First-principles data

r2SCAN predicts that Sc3Co2Ga (space group #123) has a formation energy of -0.48 eV per atom.